* LuPtP (lutetium platinum phosphide) (No. 187), (11$\bar{2}$0) slab, 10.1 Å slab: DFT (LDA) electronic DOS in a window of about ±0.2 eV centered on the Fermi energy 0.342 states/eV per atom
* intermetallic NbRh$_{2}$Al$_{3}$ (No. 123), zinc substituting for aluminum (ZnAl) (8-fold site), on 1 of 12 sublattice sites: DFT-r2SCAN electronic DOS in a window of about ±0.4 eV centered on the Fermi energy 0.320 states/eV per atom
* ordered PtGe$_{0.5}$Sn$_{0.5}$ (No. 59): DFT (LDA) electronic DOS in a window of about ±0.2 eV centered on the Fermi energy 0.388 states/eV per atom
* HgS (mercury sulfide) (No. 59), (100) slab, 6.3 Å slab: SCAN+rVV10 ionization energy 6.06 eV [measured: HgS (phase not stated): ionisation energy 5.9 eV (photoelectric threshold)]